TiScN$_{2}$ [No. 227]; r2SCAN; E$_{form}$: -2.07 eV per atom
PdBa$_{2}$O$_{3}$ [No. 71]; r2SCAN; E$_{form}$: -2.20 eV per atom
Ga$_{4}$Pt$_{4}$Cs [No. 87]; r2SCAN+rVV10; E$_{form}$: -0.52 eV per atom
NiPtSb2 [P-3m1]; r2SCAN; E$_{form}$: -0.35 eV per atom